Calculated properties

At the r²SCAN+rVV10 level, the band of the bend of OH bonded to Hf and Si (one mode per cell) at the reacting site after the step Al-O-H* + HfCl4 → Al-O-HfCl3* + HCl (earlier: AlMe3 monomer binds at O-H and loses Me as CH4, then H2O replaces the grafted group's Me with OH, releasing CH4 (twice)) on α-cristobalite SiO₂(101) with a single-silanol density of 4.9 nm⁻² (1.6 nm² supercell) (remark: such values missed their lab check in r2SCAN+rVV10; the product may have lower forms) shows a harmonic vibrational frequency of 1171 1/cm and a ν̃_harm with H replaced by ²H of 886 1/cm.
At the HSE06 at r²SCAN's lattice level, N_O-Sc_Hf in polar orthorhombic HfO₂ (Pca2₁, orthorhombic) (charge +2, at a 3-fold site of O, C1 symmetry, local vibrational mode: the only one) (remark: its lab check passed, but had no case like this) shows a harmonic frequency of 992 1/cm.
According to r²SCAN+rVV10, the band of the antisymmetric W-F stretch of F bonded to Ru and W (one mode per cell) at the reacting site before the step WF4* → WF3* + F* (earlier: WF6 dissociates at its bond to F, then the fragment gives F to the face) on pristine Ru(0001) slab (1.0 nm² supercell) (remark: such values missed their lab check in r2SCAN+rVV10) has a harmonic vibrational frequency of 512 1/cm.
At the HSE06 at r²SCAN's lattice level, P_In-V_In in zinc-blende InP (charge -1, Cs symmetry, local vibrational mode: the 2nd highest of 10 found about its light atoms) (remark: further local modes may be missing) shows a harmonic vibrational frequency (64-site supercell, single k-point) of 382 1/cm.
According to r²SCAN+rVV10, the band of the antisymmetric N-H stretch of NH2 bonded to Si (one mode per cell) at the reacting site after the step N-HfCl(NH2)2* + NH3 → N-Hf(NH2)3* + HCl (earlier: HfCl4 binds at N-H and loses Cl as HCl, then NH3 replaces the grafted group's Cl with NH2, releasing HCl (twice)) on β-Si3N4(0001) with 6.0 NH2 and 6.0 NH per nm² (1.5 nm² cell) (remark: such values missed their lab check in r2SCAN+rVV10; the product may have lower forms) has a harmonic vibrational frequency of 3572 1/cm, an anharmonicity-corrected wavenumber (Morse model) of 3414 1/cm and a ν̃_harm with H replaced by ²H of 2630 1/cm.
At the DFT (PBEsol) level, the band of the Hf-O stretch of O bonded to Hf and Si (mixed with the Si-O stretch of O bonded to Hf and Si; motion of the slab's own bonds; one mode per cell) at the reacting site after the step O-H* + HfCl4 → O-HfCl3* + HCl on Si₀.₅Ge₀.₅(100) with each dimer bearing OH at its Si end and H at its Ge end, on alternating sides from dimer to dimer along the row (1.2 nm² supercell) (remark: one random arrangement of the alloy; the product may have lower forms) shows a harmonic vibrational frequency of 444 1/cm.
According to r²SCAN+rVV10, the band of the O-H stretch of OH bonded to three Mo (one mode per cell) at the reacting site after the step H2O → OH* + H* (H2O dissociates at a bond to H) on Mo(110) bearing 0.5 ML O at threefold hollow sites in a (2×1) arrangement (1.1 nm² supercell) (remark: such values missed their lab check in r2SCAN+rVV10; the product may have lower forms) has a harmonic vibrational frequency of 3683 1/cm, an anharmonicity-corrected wavenumber (Morse model) of 3482 1/cm and a ν̃_harm with H replaced by ²H of 2681 1/cm.
According to HSE06 at r²SCAN's lattice, N_O-Si_Zr in monoclinic ZrO₂ (charge -1, at a 4-fold site of O, C1 symmetry, local vibrational mode: the 2nd highest of 3) (remark: its lab check passed, but had no case like this; may lie within the host's longitudinal optical band) has a harmonic frequency of 846 1/cm.
At the r2SCAN meta-GGA level, Si_Y-Oᵢ in cubic Y₂O₃ (charge -1, C1 symmetry, further mode above the host's phonon bands: the only one, largest on an O with 3 Y as neighbours) shows a harmonic frequency of 645 1/cm.
At the rev-vdW-DF2 level, the band of the symmetric Hf-N stretch of N bonded to two C and Hf (mixed with the rock of CH3 bonded to N; symmetric N-C stretch of CH3 bonded to N; one mode per cell) at the reacting site after the step Ge-H* + Hf(NMe2)4 → Ge-Hf(NMe2)3* + HNMe2 on Ge(111), with one H on each top Ge atom (1.2 nm² cell) (remark: the product may have lower forms) shows a harmonic vibrational frequency of 525 1/cm.
According to rev-vdW-DF2, the band of the bend of NH bonded to N and two Rh (the higher in wavenumber of 2 such; one mode per cell) at the reacting site after the step N2H4 → NHNH2* + H* (N2H4 dissociates at a bond to H) on bare Rh(111) (1.0 nm² cell) (remark: such values missed their lab check in r2SCAN+rVV10; the product may have lower forms) has a harmonic vibrational frequency of 1268 1/cm.
At the PBEsol at r²SCAN's lattice level, Si_Sb-Hᵢ in GaSb-I (charge 0, C3v symmetry, local vibrational mode: the 3rd highest of 4, 2-fold degenerate) shows a harmonic vibrational frequency (64-site supercell, single k-point) of 345 1/cm.
At the r2SCAN meta-GGA level, B_N-Hᵢ in h-BN (P6₃/mmc, hexagonal) (at the measured lattice, charge 0, Cs symmetry, local vibrational mode: the only one, mainly a stretch of B-H) shows a harmonic frequency of 2355 1/cm, a harmonic vibrational frequency of the deuterated defect (H → D) of 1744 1/cm and an ω_harm (defect B: ¹¹B → ¹⁰B) of 2364 1/cm.
According to rev-vdW-DF2, the band of the symmetric C-H stretch of CH3 bonded to Si (2 modes per cell) at the reacting site after the step SiMe3Cl → SiMe3* + Cl* on clean α-Al₂O₃(0001) surface (1.4 nm² supercell) (remark: such values missed their lab check in r2SCAN+rVV10; other bonds also changed, which the equation doesn't show; the product may have lower forms) has an ω_harm (intensity-weighted mean) of 2934 1/cm.
According to r²SCAN+rVV10, the band of the umbrella of CH3 bonded to Si (one mode per cell) at the reacting site after the step SiH3CH3(g) → SiH2CH3* + H* (at two bonded surface atoms (bare Ge and bare Ge)) on Si(110) surface with all other sites capped by H (1.3 nm² supercell) (remark: the product may have lower forms) has a harmonic vibrational frequency of 1266 1/cm and a ν̃_harm with H replaced by ²H of 994 1/cm.
According to rev-vdW-DF2, the band of the bend of OH bonded to Ga (one mode per cell) at the reacting site before the step O-H* + Si2Cl6 → O-Si(SiCl3)Cl2* + HCl (SiCl3 = trichlorosilyl) on amorphous InGaZnO4 with 6.9 OH per nm² (1.2 nm² cell) (remark: such values missed their lab check in r2SCAN+rVV10; one small patch, and a learned potential made the glass) has a harmonic vibrational frequency of 871 1/cm.
According to PBEsol at r²SCAN's lattice, V_La-Hᵢ in A-type La₂O₃ (charge -2, C1 but nearly Cs symmetry, local vibrational mode: the highest of 3, mainly a stretch of O-H) has a harmonic frequency of 3624 1/cm.
According to RPBE at r²SCAN's lattice, a N_O center in C-type Sc₂O₃ (charge +4, C1 symmetry, local vibrational mode: the 2nd highest of 2, an asymmetric O-N-O stretch) (remark: its lab check passed, but had no case like this) has a harmonic frequency of 922 1/cm.
At the r2SCAN meta-GGA level, As_C-Cᵢ in cubic diamond (C) (charge -1, Cs symmetry, further mode above the host's phonon bands: the highest of 3 calculated, largest on a C with 4 C as neighbours) (remark: the defect has a further local mode, which wasn't calculated) shows a harmonic frequency of 2372 1/cm.
According to DFT (PBEsol), the band of the bend of SiH bonded to Ge and two Si (mixed with the bend of SiH bonded to three Si; 2 modes per cell) at the reacting site before the step H* + H* → H2(g) (at the two atoms of one dimer (Si-H and Si-H)) on otherwise clean Si0.75Ge0.25(001)-2×1 (2.4 nm² supercell) has an ω_harm (intensity-weighted mean) of 575 1/cm.
According to r2SCAN meta-GGA, Li_Ga-N_O in β-Ga₂O₃ (charge +2, at a 3-fold site of O and a 4-fold site of Ga, C1 symmetry, local vibrational mode: the 2nd highest of 3, an asymmetric O-N-O stretch) (remark: its lab check passed, but had no case like this) has a harmonic frequency of 971 1/cm, a harmonic vibrational frequency (80-site supercell, single k-point) of 968 1/cm and a localised-mode wavenumber in the harmonic approximation for ¹⁵N rather than ¹⁴N on the defect's N site of 950 1/cm.
At the r²SCAN+rVV10 level, the band of the rock of NH2 bonded to Ga (one mode per cell) at the reacting site after the step N-H* + SiMe3(NMe2) → N-SiMe3* + HNMe2 on GaN(101̄0) with all Ga on-top sites singly occupied by NH₂ and all N on-top sites by H (1.0 nm² supercell) (remark: the product may have lower forms) shows a harmonic vibrational frequency of 875 1/cm and a ν̃_harm with H replaced by ²H of 643 1/cm.
According to HSE06 at r²SCAN's lattice, Be_Al-O_As in zinc-blende AlAs (charge 0, C3v symmetry, local vibrational mode: the 3rd highest of 7) (remark: may lie within the host's longitudinal optical band) has a harmonic vibrational frequency (64-site supercell, single k-point) of 417 1/cm.
At the r2SCAN meta-GGA level, Si_As-V_As in zinc-blende GaAs (F4̄3m, cubic) (charge 0, C1 symmetry, local vibrational mode: the 3rd highest of 3, mainly a stretch of Ga-Si) shows a harmonic frequency of 350 1/cm, a harmonic vibrational frequency (64-site supercell, single k-point) of 350 1/cm and a wavenumber ν̃ in the harmonic approximation (Si-30 replacing Si-28 on the defect's Si site) of 341 1/cm.
At the r2SCAN meta-GGA level, Sc on Si's site next to interstitial F in 4H-SiC (P63mc) (4H polytype, charge -2, Cs symmetry, local vibrational mode: the 4th highest of 4, mostly of atoms other than the defect's F, in a phonon gap) (remark: its lab check passed, but had no case like this) shows a harmonic frequency of 658 1/cm.
According to r²SCAN+rVV10, the band of the C-H stretch of CH bonded to two C and Pt (2 modes per cell) at the reacting site after the step Pt(MeCp)Me3 → C9H15Pt* + H* (Pt(MeCp)Me3 dissociates at a C-H bond of the ring's methyl) on bare Ir(111) (1.0 nm² cell) (remark: such values missed their lab check in r2SCAN+rVV10; the product may have lower forms) has an ω_harm (intensity-weighted mean) of 3210 1/cm, an anharmonicity-corrected wavenumber (Morse model) of 3083 1/cm and a ν̃_harm with H replaced by ²H of 2379 1/cm.
At the HSE06 at r²SCAN's lattice level, P_Si-V_Si in hafnon (HfSiO₄) (charge 0, C1 symmetry, local vibrational mode: the 2nd highest of 2) (remark: its lab check passed, but had no case like this; may lie within the host's longitudinal optical band) shows a harmonic frequency of 1152 1/cm.
According to DFT (PBEsol), the band of the N-H stretch of weakly hydrogen-bonded NH bonded to three Ti (4 modes per cell) at the reacting site after the step N-H* + MoO2Cl2 → N-MoO2Cl* + HCl on TiN(111), with a full layer of NH in the places of the next N (0.9 nm² cell) (remark: such values missed their lab check in r2SCAN+rVV10; an idealized termination; the product may have lower forms) has an ω_harm (intensity-weighted mean) of 3370 1/cm.
At the DFT (PBEsol) level, the band of the C-H stretch of CH3 bonded to N (mixed with the antisymmetric C-H stretch of CH3 bonded to N; the 2nd highest in wavenumber of 3 such; one mode per cell) at the reacting site after the step O-H* + Hf(NMe2)4 → O-Hf(NMe2)3* + HNMe2 on AlN(101̄0) with all Al on-top sites singly occupied by OH and all N on-top sites by H (0.9 nm² supercell) (remark: the product may have lower forms) shows a harmonic vibrational frequency of 2875 1/cm.
At the r²SCAN+rVV10 level, the band of the C-H stretch of CH bonded to two C and two W (mixed with the C-H stretch of CH bonded to two C and W; 2 modes per cell) at the reacting site after the step RuCp2 → Ru(C5H5)* + C5H5* on pristine W(110) slab (1.1 nm² supercell) (remark: such values missed their lab check in r2SCAN+rVV10; the product may have lower forms) shows an ω_harm (intensity-weighted mean) of 3160 1/cm, an anharmonicity-corrected wavenumber (Morse model) of 3029 1/cm and a ν̃_harm with H replaced by ²H of 2330 1/cm.
According to PBEsol at r²SCAN's lattice, B_Be-Hᵢ in bromellite (BeO) (charge 0, Cs symmetry, local vibrational mode: the 3rd highest of 3, a bend or wag of H across its bond to B) has a harmonic frequency of 1613 1/cm.